First-principles data

PBE predicts that B4NP3 (space group R3m, #160) has an E_form of -0.27 eV per atom.
PET-OMAD-S (machine-learned potential) predicts that a 2D slab of indium monotelluride has a min. optical phonon freq. at Γ (imag. as negative) of 29.90 1/cm.
rSCAN gives arsenopyrite (iron arsenic sulfide) (+2.25% shear strain between [100] and [010]) (remark: doubtful) a hole effective mass (harmonic mean over directions) of 1.653 m₀.
PBE predicts that Zr2Ni3Si (space group P63/mmc, #194) has a maximum local spin moment of 0.000 Bohr magnetons.
PW91 predicts that Na3AuO (space group Pm-3m, #221) (remark: doubtful) has an average electronic part of the relative permittivity of 6.188 and an isotropically averaged refractive index n(λ → ∞) of 2.488.
WC gives iron (space group Fm-3m, #225) a bulk elastic modulus of 185 GPa. When Fe (Im-3m) is measured, the bulk modulus is 170 GPa (293 K).
PBE gives zinc selenide (space group P63mc, #186) an a-axis length of 4.053 angstrom, a lattice parameter c of 33.11 angstrom, a mass per unit volume of 5.087 g cm⁻³ and a mean NN distance of 2.482 angstrom. In experiments on ZnSe (F-43m), the density is 5.26 g/cm³ (300 K).
PW91 predicts that SiGa (space group I-4m2, #119) has a density of states within about 0.2 eV of the Fermi energy of 0.454 states/eV per atom and an average Fermi velocity of 11.19 10⁵ m/s.
r2SCAN predicts that WTi3Si4 (space group Pmm2, #25) has an atomic volume of 14.8 Å³ per atom.
PBEsol gives ordered Ta0.5Nb0.5W (space group F-43m, #216) a density of states within about 0.2 eV of the Fermi energy of 0.659 states/eV per atom, an average Fermi velocity of 7.152 10⁵ m/s, a G_VRH of 79.88 GPa, a Hill-averaged Young's modulus of 217.3 GPa, a stiffness matrix element C11 of 399.1 GPa and a stiffness matrix element C12 of 189.3 GPa.
WC predicts that Cs2AgAsI6 (space group Fm-3m, #225) (at 2 GPa) has an atomic volume of 36.5 Å³ per atom.
PBE+D3(BJ) gives HfZrNbS6 (space group P3m1, #156) (-2.4% biaxial strain in the (0001) plane) a density of states within about 0.2 eV of the Fermi energy of 0.277 states/eV per atom, an E(ε) − E(0) of 13.78 meV/atom and a mean in-plane stress σ∥ (positive = tensile) of -4.568 GPa.